Crystal & Symmetry & Case & Functional & Remark & Result \\
\hline
Sn2La3O & Pnma & - & DFT-r2SCAN & - & average volume of lanthanum atoms by Bader partitioning 25.0 Å^3; average volume of tin atoms by Bader partitioning 47.6 Å^3; average volume of oxygen atoms by Bader partitioning 14.8 Å^3 \\
Al2BaGe2 & I4/mmm & - & DFT-r2SCAN & - & color coordinate L* 78; a* (CIELAB colour) 0.00; CIELAB b* 0.00; C* 1 \\
AuPd12La4 & Im-3m & - & DFT-r2SCAN & - & volume-specific absorption cross-section σ_abs/V of a small sphere in H₂O (400–700 nm) 9.8 μm²/μm³; volume-specific absorption cross-section σ_abs/V of a small sphere in H₂O (700–1350 nm) 5.3 μm²/μm³ \\
Mn3Fe2SbP6O24 & P1 & Sb-121 Mossbauer data & DFT-r2SCAN & - & δIS (Sb, rel. to InSb) 9.47 mm/s; Mössbauer quadrupole coupling of antimony -1.94 mm/s; main component Vzz of the EFG tensor at Sb 4.42 ×10²¹ V/m²; EFG asymmetry parameter η at the Sb site 0.92 \\
WBa3P4 & Pbca & - & r2SCAN+rVV10 & - & b-axis hole effective mass 1.4 m0; hole eff. mass (c direction) 2.3 m0; hole effective mass along a 2.5 m0 \\
PtCoY2O6 & P21/c & - & r2SCAN+U & - & electron effective mass along b 1.5 m0; me* at 4° from a 3.6 m0; me* (4° from c*) 3.8 m0 \\
AuMgSb & F-43m & - & DFT-r2SCAN & - & 11 component of the elastic stiffness tensor in Voigt notation 103 GPa; 12 component of the elastic stiffness tensor in Voigt notation 67.6 GPa; 44 component of the elastic stiffness tensor in Voigt notation 39.0 GPa \\
Lu3Gd5O12 & I212121 & - & DFT-r2SCAN & - & B/G 2.33; longitudinal sound velocity 5.29 km s⁻¹; vt 2.76 km s⁻¹; mean acoustic wave velocity 3.09 km s⁻¹; Debye temperature (ΘD) 373 K; κ_min 0.99 W/(m·K) \\
Cr2PdAg2O6 & C2/m & - & r2SCAN+U shifted to the HSE06 gap & - & calculated absorption onset relative to the band gap 0.52 eV; direct optical absorption onset E_onset at 10 μm⁻¹ 3.05 eV; 589 nm absorption coefficient due to k-conserving transitions 0.00 per μm; ideal solar cell efficiency for a 0.5 μm thick absorber with direct absorption only 5.6 % \\
Sr3Au2Sb2 & C2/m & - & r2SCAN+rVV10 & - & occupation n_5d per Au atom 9.8; gold 5d band centre (filled states only, Fermi level at zero) -4.44 eV; occupation n_5s per Sb atom 1.8; antimony 5s band centre (filled states only, Fermi level at zero) -9.25 eV; occupation n_5p per Sb atom 4.4; antimony 5p band centre (filled states only, Fermi level at zero) -2.24 eV \\
Al2BaP2 & P21/c & - & DFT-r2SCAN & - & 46 component of the elastic stiffness tensor in Voigt notation 4.3 GPa \\
Sc6AsS5 & C2/m & - & DFT-r2SCAN & - & occupation n_3d per Sc atom 1.9; scandium 3d band centre (filled states only, Fermi level at zero) -3.60 eV; occupation n_4s per As atom 1.5; arsenic 4s band centre (filled states only, Fermi level at zero) -11.92 eV; occupation n_4p per As atom 4.1; arsenic 4p band centre (filled states only, Fermi level at zero) -3.58 eV \\
CrP3O9 & P-6c2 & - & r2SCAN+U & - & shear modulus 22.2 GPa; modulus of elasticity 59.4 GPa; Poisson's ratio ν 0.34; D_calc 2.72 g cm⁻³; bulk modulus B 60.2 GPa; universal anisotropy factor AU 9.9 \\
RhNb3P6O24 & R3 & - & DFT-r2SCAN & - & electron DOS mass mde 8.4 m0; effective density of states in the conduction band at 300 K 6.1e+20 cm⁻³; E_CB2 − E_CB1 0.00 eV; DOS effective mass m*_DOS (holes) 33 m0; valence-band effective DOS at 300 K 4.8e+21 cm⁻³; ΔE(VB1–VB2) 0.00 eV \\
Ca3B2N4 & Immm & - & DFT-r2SCAN & - & electron DOS mass mde 0.96 m0; effective density of states in the conduction band at 300 K 2.4e+19 cm⁻³; E_CB2 − E_CB1 1.83 eV; effective mass of a hole (m*h) 1.1 m0; DOS effective mass m*_DOS (holes) 2.2 m0; valence-band effective DOS at 300 K 8e+19 cm⁻³ \\
infinite-layer CuSrO2 & - & - & DFT-r2SCAN & - & band gap pressure coefficient 0.3 meV/GPa; calculated volume deformation potential of the band gap aV -0.04 eV; calculated aV (lowest direct gap) -0.91 eV; log-log slope of magnetic moment versus volume 0.17; bulk modulus B 118 GPa \\
InVO5P & P-1 & - & r2SCAN+U & - & main component Vzz of the EFG tensor at In -20.4 ×10²¹ V/m²; EFG asymmetry parameter η at the In site 0.65; magnitude of the In quadrupole coupling constant 381 MHz; highest In NQR frequency 61.3 MHz; main component Vzz of the EFG tensor at V -8.31 ×10²¹ V/m²; EFG asymmetry parameter η at the V site 0.09 \\
Ag3VCl7 & Cm & - & r2SCAN+U+rVV10 & - & V–Cl nearest-neighbor distance 2.24 Å; Ag–Cl nearest-neighbor distance 2.49 Å \\
AuRbPSeS2 & C2/m & - & DFT-r2SCAN & - & r²SCAN energy gap without spin-orbit interaction 1.73 eV \\
C17H20N2O & P1 & - & r2SCAN+rVV10 & - & formation energy -0.12 eV atom⁻¹ \\
Nb2AcK3O8 & P-3m1 & - & DFT-r2SCAN & - & average volume of potassium atoms by Bader partitioning 21.4 Å^3; average volume of actinium atoms by Bader partitioning 22.1 Å^3; average volume of niobium atoms by Bader partitioning 11.9 Å^3; average volume of oxygen atoms by Bader partitioning 20.5 Å^3 \\
MnRbCs2O4 & Imm2 & - & r2SCAN+U & - & electron effective mass along b 4.0 m0; effective electron mass in the a direction 9.6 m0; electron effective mass along the c axis 13 m0 \\
Y8P3NSe3 & R-3m & - & DFT-r2SCAN & metallic, and in good metals electrons carry most of the heat & B/G 1.52; longitudinal sound velocity 5.60 km s⁻¹; vt 3.31 km s⁻¹; mean acoustic wave velocity 3.67 km s⁻¹; Debye temperature (ΘD) 380 K; κ_min 0.82 W/(m·K) \\
V2W2Al & C2/m & - & DFT-r2SCAN & - & absolute value of the spin moment μS at the V site (SOC included) 0.30 μ_B \\